Formula; Symmetry; Case; Method; Net spin moment of the cell [μB]; Largest spin moment on one atom [μB]
orthorhombic cesium lithium bromide Cs3Li2Br5; Imm2, No. 44; neutral lithium vacancy, 30 atoms per supercell; r²SCAN; 1; 0.383